Computed values

Calculations on Ta2MoN3 in R32 (-1% uniaxial strain along [0001]) with hybrid DFT (HSE06) (remark: without LO-TO splitting) yield a highest zone-center phonon of 603 cm-1.

With r2SCAN+D3(BJ), we obtain for CaCdAsH in P6$_{3}$mc, hexagonal (uniaxial strain ε = +0.5% along [11$\bar{2}$0]) an energy relative to the unstrained cell of 0.135 meV/atom and a uniaxial stress, positive in tension of 0.437 GPa.

With SCAN+rVV10, we obtain for Pb2GeSiTe8 in C2/m a density of states within about 0.4 eV of the Fermi level of 0.334 states/eV per atom.

Calculations on Zn$_{3}$Cd$_{2}$In$_{2}$S$_{8}$ in F222, orthorhombic (-3.6% equibiaxial strain in (001), other strain components zero) with DFT (r2SCAN) yield a lowest optical phonon at the zone centre (negative if imaginary) of 33.83 cm⁻¹.

Calculations on Hf$_{3}$ScN in Cmcm, orthorhombic with r2SCAN+SOC (remark: doubtful: it includes the strain energy of another functional's geometry) yield a formation energy of -0.77 eV/atom.

Calculations on SrBi$_{2}$O$_{4}$ in C2/m, monoclinic (+1.5% equibiaxial strain in (100), other strain components zero) with r2SCAN+D3(BJ) yield a calculated band gap of 3.10 eV.

Calculations on RbKH2I4 in I222 with DFT-PBEsol yield a formation energy of -0.92 eV/atom.

With r2SCAN+SOC, we obtain for Ca3Hf2ZrN6 in C2/m (remark: doubtful: it includes the strain energy of another functional's geometry) an energy of mixing from CaHfN2 and CaZrN2 in the R-3m structure of 0.717 meV/atom.

With hybrid DFT (HSE06), we obtain for MoPt$_{2}$Zn in P4/mmm, tetragonal (using the MoRh$_{2}$Zn cell parameters) (remark: without LO-TO splitting) a highest zone-center phonon of 261 cm-1.

Calculations on Ca$_{2}$Bi$_{2}$AlBO$_{8}$ in Cm, monoclinic with HISS (remark: doubtful: it includes the strain energy of another functional's geometry) yield an energy of mixing from CaBiBO4 and CaBiAlO4 in the C2/m structure of 29.95 meV/atom.

With DFT-PBEsol, we obtain for NbZrCu$_{2}$ in P4mm, tetragonal a formation energy of 0.02 eV/atom.

Calculations on Ti$_{6}$HfNb$_{2}$In$_{3}$ in Cmmm, orthorhombic with MACE-MPA-0 (machine-learned potential) yield an elastic Debye temperature of 257.0 K.